{"compound": "Ge-doped InP (1×10¹⁴ cm⁻³) under −0.3% strain", "method": "VASP (PBEsol)", "remark": "the next with an even envelope", "splitting to the next level [meV]": 10.0}
{"compound": "RbPbF3", "space_group": "Pnma, no. 62", "method": "DFT-r2SCAN", "net moment [μB per atom]": 0.00}
{"compound": "Hf4Ge5Sb3", "space_group": "P4mm, no. 99", "method": "DFT-r2SCAN", "volume [Å³ per atom]": 20.2}
{"compound": "LiAsO3", "space_group": "C2/c, no. 15", "method": "r2SCAN+rVV10", "net moment [μB per atom]": 0.00}
{"compound": "(310) ordered Ba0.5Ca0.5 surface", "space_group": "Pm-3m, no. 221", "method": "r2SCAN+rVV10", "surface energy [J/m²]": 0.48}
{"compound": "MgSnO3", "space_group": "Pnma, no. 62", "method": "DFT-r2SCAN", "density [g/cm³]": 5.78, "energy above competing phases [meV/atom]": 74, "cohesive energy [eV/atom]": 4.94}
{"compound": "BN: monolayer hexagonal BN with 1 Al and 4 C added, and 1 B removed, structure c3703b", "method": "Our DFT code (PBEsol)", "energy from the start [eV]": -0.80}
{"compound": "La(OH)2Br", "space_group": "P2_1/m, no. 11", "method": "DFT-r2SCAN", "volume [Å³ per atom]": 14.2}
{"compound": "NaAlGe", "space_group": "P4/nmm, no. 129", "method": "DFT-r2SCAN", "density [g/cm³]": 3.22, "energy above competing phases [meV/atom]": -120, "cohesive energy [eV/atom]": 3.11, "states at Fermi level [per eV per atom]": 0.10}
{"compound": "CaFeO3", "space_group": "Imma, no. 74", "method": "r2SCAN+U", "energy of formation [eV per atom]": -2.22}
{"compound": "YGaGeO5", "space_group": "Pbam", "method": "DFT-r2SCAN", "binding energy of a hydrogen-like donor [meV]": 42.59, "orbital radius of a hydrogen-like donor [Å]": 14.2, "static permittivity that screens a point charge": 11.8}
{"compound": "NaTaTe2", "space_group": "P2_1/m, no. 11", "method": "r2SCAN+rVV10", "volume [Å³ per atom]": 24.9}